DFT results

InCl$_{3}$ adsorbed on the α-quartz SiO$_{2}$ (0001) surface (9.7 geminal silanols nm⁻²), coverage 0.70 per nm², intact; r2SCAN+rVV10 (remark: this method missed its lab check; counts from the monomer, though the vapour can be largely dimers); adsorption energy (negative if bound): -1.30 eV